Simulation summary

formula, system, theory, remark, thickness-mode electromechanical coupling coefficient kt² [%]
wz-Al₀.₇₅Sc₀.₂₅N with a cation-site Ga concentration of 16.7%, "(0001) film at +3% biaxial strain, one quasi-random Al28Sc12Ga8N48 cell", DFT-LDA, the same calculation in r2SCAN+rVV10 missed its lab check, 30.8
wurtzite Al0.75Sc0.25N with Si on 6.25% of the cation sites and compensating vacancies on 2.08% of the cation sites, "stress-free, one quasi-random Al32Sc12Si3N48 cell", HSE, the same calculation in r2SCAN+rVV10 missed its lab check, 16.3
wz-AlN with a cation-site B concentration of 8.33%, "(0001) film at -2% biaxial strain, one quasi-random Al44B4N48 cell", DFT-LDA, the same calculation in r2SCAN+rVV10 missed its lab check, 3.4
wz-AlN, stress-free, r²SCAN+rVV10, this method missed its lab check, 6.8